Sr<sub>6</sub>ScGa(BO<sub>3</sub>)<sub>6</sub> [R-3] by r2SCAN meta-GGA => bulk elastic modulus 97 GPa
Y<sub>3</sub>AlH [Pm-3m] by r2SCAN meta-GGA => bulk elastic modulus 57 GPa
InBi [P-6m2] by r2SCAN+rVV10 => bulk elastic modulus 48 GPa
Na<sub>3</sub>SnCl<sub>7</sub> [Cm] by r2SCAN+rVV10 => bulk elastic modulus 10 GPa